DFT results

tellurium(IV) bromide in C2/c, monoclinic / hybrid DFT (HSE06) / computed band gap: 2.91 eV
Cs2 K1 O7 Rb1 V2 in C2/m, monoclinic / DFT (r2SCAN) / electron mass (along b): 3.1 m_e / electron mass (normal to the bc plane): 3.5 m_e / electron mass (along c): 9.4 m_e
Cl1 Hg1 Li1 O1 in Pmma, orthorhombic / r²SCAN+rVV10 / energy of formation: -1.27 eV per atom
Li2AgNbS4 in Pmn21 / DFT (r2SCAN) / mean Bader charge (Li): 0.89 e / mean Bader charge (Ag): 0.48 e / mean Bader charge (Nb): 1.97 e / mean Bader charge (S): -1.06 e
Au3 Ba3 Pd2 in Cmcm, orthorhombic / DFT (r2SCAN) / mean Bader basin volume (Ba): 27.7 Å³ / mean Bader basin volume (Pd): 26.8 Å³ / mean Bader basin volume (Au): 31.8 Å³
Au1 Ga2 Mg1 in Cmcm, orthorhombic / DFT (r2SCAN) / width of hyperbolic range: 0.00 eV / mean interband ε2 from 800 to 2500 nm: 34
MgCrVS4 in Imma / DFT (r2SCAN) / mean Bader charge (Mg): 1.67 e / mean Bader charge (Cr): 1.43 e / mean Bader charge (V): 1.57 e / mean Bader charge (S): -1.17 e
Ir1 La1 Sn1 in P6̄2m, hexagonal / DFT (r2SCAN) / permittivity at 633 nm (ε1): 10 / permittivity at 633 nm (ε2): 19
C18H48GeSi4 in R3 / r²SCAN+rVV10 shifted to the HSE06 gap / refractive index at long wavelengths: 1.67 / electronic permittivity: 2.80 / refractive index at 589 nm: 1.70 / birefringence at long wavelengths: 0.001 / birefringence at 589 nm: 0.001 / Abbe number: 38
Cu2 F8 Sb1 in C2/m, monoclinic / DFT (r2SCAN) / nearest neighbours (Sb–F): 1.89 Å / nearest neighbours (Cu–F): 1.96 Å
Bi1 Ca1 La1 O1 in P4/nmm, tetragonal / r²SCAN+rVV10 / mean Bader charge (Ca): 1.45 e / mean Bader charge (La): 1.74 e / mean Bader charge (Bi): -1.76 e / mean Bader charge (O): -1.43 e
Ag4 K2 S3 in C2/m, monoclinic / DFT (r2SCAN) / mean Bader charge (K): 0.81 e / mean Bader charge (Ag): 0.30 e / mean Bader charge (S): -0.94 e
Cu1 Ge2 Mg2 in C2/m, monoclinic / DFT (r2SCAN) / elastic constant (C46): 13.1 GPa
Au5 Cu6 Pt1 in Immm, orthorhombic / DFT (r2SCAN) / states at the Fermi level per eV per atom of its element (Pt 5d): 0.23 / states at the Fermi level per eV per atom of its element (Cu 3d): 0.099 / states at the Fermi level per eV per atom of its element (Au 5d): 0.057
Ag1 In2 Ir2 La5 in P4/mbm, tetragonal / DFT (r2SCAN) / reflectance (450 nm): 48 % / reflectance (550 nm): 50 % / reflectance (633 nm): 53 % / reflectance (650 nm): 55 %
Al1 Ga3 La2 Zn4 in P4̄m2, tetragonal / DFT (r2SCAN) / mean interband ε2 from 800 to 2500 nm: 28
Pd(NH3)4Cl2·4NH3 in P21/c / r²SCAN+rVV10 / electron mass (at 7° from the normal to the ab plane): 3.5 m_e / electron mass (at 7° from a): 21 m_e / electron mass (along b): 48 m_e
Pd1 Ta2 in P4/nmm, tetragonal / DFT (r2SCAN) / reflectance (450 nm): 55 % / reflectance (550 nm): 56 % / reflectance (633 nm): 56 % / reflectance (650 nm): 56 %
Cl6 Np1 Tl1 V1 in P3̄1c, trigonal / r²SCAN+U+rVV10 / sizes of spin moments (with spin-orbit coupling, Np): 3.55 μB / sizes of spin moments (with spin-orbit coupling, V): 2.49 μB
Ni9 Sc1 Ti2 in P4/mmm, tetragonal / DFT (r2SCAN) / plasma frequency: 2.93 eV / rms Fermi velocity: 2.73 ×10⁵ m/s / resistivity times mean free path: 21.8 ×10⁻¹⁶ Ω m² / lowest plasma frequency: 2.74 eV / highest plasma frequency: 3.02 eV / resistivity times mean free path along best axis: 21.3 ×10⁻¹⁶ Ω m²
Ge1 Rb1 Se3 V1 in P2₁/m, monoclinic / r²SCAN+rVV10 / hole mass (along b): 0.27 m_e / hole mass (along c): 0.70 m_e / hole mass (normal to the bc plane): 44 m_e
Co1 Ge1 N1 O1 in P4/mmm, tetragonal / DFT (r2SCAN) / field gradient Vzz (N): -5.33 ×10²¹ V/m² / field gradient's asymmetry (N): 0.02 / quadrupole coupling size (N): 2.63 MHz / highest NQR line (N): 1.99 MHz
dipotassium tetrabromozincate in P2₁/m, monoclinic / r²SCAN+rVV10 / electron mass (at 9° from c): 0.37 m_e / electron mass (along b): 0.39 m_e / electron mass (at 9° from the normal to the bc plane): 0.44 m_e
bismuth oxysulphide in C2/c, monoclinic / hybrid DFT (HSE06) / computed band gap: 2.14 eV
Mo1 Ru3 in Imm2, orthorhombic / DFT (r2SCAN) / computed band gap: 0.00 eV
ZrPd8Ga2 in C2/m / DFT (r2SCAN) / interband ε2 (0.5 eV): 87 / interband ε2 (0.75 eV): 54 / interband ε2 (1 eV): 41 / interband ε2 (1.25 eV): 30 / interband ε2 (1.5 eV): 23 / interband ε2 (2 eV): 21
MgNbPt6 in P4/mmm / DFT (r2SCAN) (remark: metallic, and in good metals electrons carry most of the heat) / bulk over shear modulus: 2.31 / longitudinal sound speed: 4.61 km/s / transverse sound speed: 2.42 km/s / mean sound speed: 2.70 km/s / Debye temperature: 324 K / minimum lattice thermal conductivity: 0.85 W/(m K)
Ba5 Ga2 Zn1 in I4/mcm, tetragonal / DFT (r2SCAN) / elastic constant (C11): 27.1 GPa / elastic constant (C12): 16.5 GPa / elastic constant (C13): 11.4 GPa / elastic constant (C33): 29.4 GPa / elastic constant (C44): 8.2 GPa / elastic constant (C66): 12.8 GPa
LaAu3Zn9 in C2/m / DFT (r2SCAN) / electrons per atom (filled shells, La 5d): 3.1 / band centre from the Fermi level (filled shells, La 5d): -2.12 eV / electrons per atom (filled shells, La 4f): 0.2 / band centre from the Fermi level (filled shells, La 4f): -2.06 eV / electrons per atom (filled shells, Au 5d): 9.7 / band centre from the Fermi level (filled shells, Au 5d): -5.24 eV
Al1 Si3 Sr4 in Pmm2, orthorhombic / DFT (r2SCAN) / bulk modulus: 42 GPa
Sc2RuGeSi in C2/m, 99Ru Mössbauer spectrum / DFT (r2SCAN) / isomer shift against Ru metal (Ru): -0.23 mm/s / quadrupole coupling (Ru): 0.29 mm/s / field gradient Vzz (Ru): 3.75 ×10²¹ V/m² / field gradient's asymmetry (Ru): 0.42
Ca8Mg2Pd in C2/m / DFT (r2SCAN) / bulk modulus: 23 GPa